Simulation summary

r²SCAN+rVV10 run on Zr adatom on Cu(111) (remark: functionals disagree on its spin) finished: shortest adatom–Cu bond length at the saddle point of the hop with the lowest activation energy = 2.50 angstrom, vertical distance above the clean surface's outermost atom at the saddle of the minimum-barrier hop = 1.95 angstrom, q_Bader at the saddle point of the easiest hop = 1.06 e, abs(ms) of the adatom from Hirshfeld partitioning, saddle point of the lowest-barrier hop = 1.36 Bohr magnetons